* bond-breaking attack by aqueous F⁻, with NH₄⁺ present, on the Si–C bond of the low-k SiOCH model cluster Si(OH)₃–CH₃, with 3 extra water molecules treated explicitly, 1 mol L⁻¹ preassembled etchant, via an associative pathway: ωB97M-V/C-PCM//B3LYP-D4 (remark: this method missed its lab check) reactant-complex free energy at 25 °C, referenced to the free reactants 7.9 kJ/mol, Gibbs free energy change at 25 °C from the separated reactants to transition state 1 (Si-F bond-forming step) 50.7 kJ/mol, ΔG(INT) vs. separated reactants (adduct, 25 °C) 38.2 kJ/mol, G_rel(TS2) at 25 °C (Si–C bond rupture and H transfer, separated reactants = 0) 162.1 kJ/mol, Gibbs free energy change from the separated reactants to the product complex at 25 °C -69.3 kJ/mol
* Ir(111) at a terrace loading of 3.9 F/nm², etch step *IrF + *F → IrF2(g) (the Ir is an adatom, and takes F from the terrace), cell area 1.02 nm²: r2SCAN+rVV10 (remark: a structure isn't fully relaxed) zero-point vibrational energy correction to the activation barrier -0.01 eV
* La2Al3Ge4 (Cmce), r2SCAN structure, axes a < c < b: r2SCAN + spin-orbit coupling + Boltzmann transport with a constant mean free path (remark: the same calculation in r2SCAN missed its lab check; the mean Hall coefficient's sign depends on the scattering that is assumed; so anisotropic that a polycrystal's value can lie far from the mean) ordinary Hall coefficient R_0 at 295 K in a weak field parallel to a (negative for electron-like carriers) -4.00 ×10⁻¹⁰ m³/C, ordinary low-field Hall coefficient R_H for B ∥ b at 295 K (negative for electrons) 3.66 ×10⁻¹⁰ m³/C, ordinary part of the weak-field Hall coefficient at 295 K for H//c (R_H < 0 if electron-like) -4.18 ×10⁻¹⁰ m³/C, ordinary Hall coefficient R_0 in the weak-field limit at 295 K, averaged over directions (negative for electron-like carriers) -1.51 ×10⁻¹⁰ m³/C
* gas-phase abstraction from GeCl₄ by CH₃ to form GeCl₃ and CH₃Cl: PW6B95-D3(BJ)//ωB97X-D3(BJ) (remark: the same calculation in ωB97M-V missed its lab check on activation energies) enthalpy barrier at 298 K with respect to the free reactants on the doublet potential energy surface 52.9 kJ/mol
* single Mn atom on freestanding InSe monolayer with one Se vacancy in the top Se layer: HSE06+rVV10 on r2SCAN+rVV10 geometries (remark: not checked against measurements; leaving the opening costs more) out-of-plane migration barrier through the layer, starting at the deepest site 1.51 eV
* reactant complex of the gas-phase reaction HfCpCl3 + cyclo[NHSiH2NHSiH2] → Hf(NHSiH2NHSiH2Cl)CpCl2, singlet; second reactant: a molecular model of a silazane ring of two Si; surface modeled: silicon nitride: ωB97M-V//ωB97X-D3(BJ) (remark: not checked against measurements; a structure keeps a stray imaginary mode) ΔH(298 K) relative to separated reactants -64.5 kJ/mol
* clean (110) facet of W, reaction nPrCOOH → C4H7O* + O* + H* (in which further bonds part too; nPrCOOH = butanoic acid), supercell area of 1.13 nm²: r2SCAN+rVV10 (remark: this method missed its lab check on barriers) transition-state level, with the zero of energy at the separated reactants -1.65 eV
* rutile SnO₂ (P4₂/mnm), interstitial B diffusion, path: the lowest for long-range travel along one line, charge +3: HSE06 (remark: not checked against measurements) diffusion energy barrier 1.01 eV, activation volume for migration (positive when the barrier increases with pressure) 1.6 Å³, strain derivative of the migration barrier for biaxial strain in the (001) plane (tensile positive) -77 meV/%, lower limit over orientations of the slope of hopping barrier versus tensile strain, uniaxial loading along [100] -54 meV/%, largest (most positive) strain coefficient of the migration energy among orientations, under uniaxial tension along [100] 22 meV/%
* amorphous In-Ga-Zn-O (In:Ga:Zn = 1:4:1), In atom (bonded to 5 O; to 6 O without the defect; 2.46 Å from the defect) at an O vacancy holding two H (charge 0; as two H on metals; the missing O was bonded to 1 In and 2 Ga; nearest metals Ga at 2.1 Å, Ga at 2.4 Å, In at 2.5 Å, Ga at 2.9 Å and Ga at 3.3 Å): r2SCAN (remark: not checked against measurements; a learned potential made the glass; with the core hole its sign may differ) initial-state contribution to the In 1s binding energy shift from the average over In atoms in the defect-free film -0.02 eV, In 1s binding energy shift without final-state effects, relative to the same atom in the absence of the defect 0.26 eV
* gaseous WCl5(AsH3)⁻, triplet, anion of: (arsine)pentachlorotungsten: ωB97X-D3(BJ) center–ligand internuclear distance R(W–Cl) 2.362 Å, d(W–As) 2.569 Å, minimum As-W-Cl angle 83 deg, largest As–W–Cl bond angle 177 deg, min ∠Cl-W-Cl 89 deg, maximum Cl-W-Cl angle 172 deg
* N on O's site in amorphous In-Ga oxide (In:Ga = 3:1), at an O site originally bonded to Ga at 1.84 Å, Ga at 1.98 Å, In at 2.24 Å, In at 2.43 Å: r2SCAN (remark: a learned potential made the glass; not checked against measurements, and a related check on crystals missed; a single hole may be bound too weakly; one site in one model) effective correlation energy U -0.25 eV
* gas-phase dissociative electron attachment e⁻ + InH2(NHMe) → InH(NHMe)⁻ + H: PBE0-D3(BJ)//ωB97X-D3(BJ) (remark: not checked against measurements) minimum energy thermochemically required for the reaction at 0 K 1.43 eV
* amorphous SiBCN with 8% H (modelled as Si28B24N54C8H10), one CH4 molecule, at one cell's bottleneck, in a ring of 3 Si, 4 B, 1 C and 6 N atoms, centred 1.37 Å from the nearest atom of the undisturbed glass, closest contact H to H 1.90 Å: r2SCAN on r2SCAN+rVV10 geometries (remark: not checked against measurements; the glass is a bond-switching model; for the intact gas, which may also react with the glass) E_a for permeation (highest transition state on the easiest route through the glass vs. the free gas) 3.10 eV, percolation barrier for diffusion through the glass, measured from the deepest site 3.26 eV
* the gas-phase dissociative ionization e⁻ + Ru(allyl)Cl(CO)2 → Ru(allyl)(CO)2 + Cl⁺ + 2 e⁻: PBE0-D3(BJ)//ωB97X-D3(BJ) (remark: not checked against measurements) minimum energy thermochemically required for the reaction at 0 K 16.00 eV
* gas-phase reaction PH2(tBu) + NH3 → PH(tBu)(NH2) + H2: CCSD(T)//PBE0-D3(BJ) (remark: not checked against measurements; the barrier from the reactants' complex may be much higher) one-step activation enthalpy at 298 K relative to the separated reactants 255.9 kJ/mol
* NiSi (Pnma), unsupported 1.84-nm-thick nanosheet with (010) faces, made, 11 atomic planes, ordered array of 3.5 O adatoms per nm² on the upper surface, at 300 K, current flow in the [100] direction: r2SCAN (remark: not checked against measurements) ballistic conductance per unit width for a Fermi level shift of -0.2 eV 10.5 G₀/nm, ballistic conductance per unit width for a Fermi level shift of -0.1 eV 11.0 G₀/nm, ballistic conductance per unit width for a Fermi level shift of +0.1 eV 12.5 G₀/nm, ballistic conductance per unit width for a Fermi level shift of +0.2 eV 12.9 G₀/nm